Calculated properties

Ru(PF3) adsorbed on the Ru(0001) surface | rev-vdW-DF2 (remark: a bond is so stretched that an adsorbate may be little more than its pieces; a ligand is bound by another atom than usual) | shortest Ru(adsorbate)–Ru(surface) bond length: 2.37 Å | closest P(ads)–Ru(surf) contact: 2.19 Å | r_max(F–P), adsorbate-internal bonds: 1.64 Å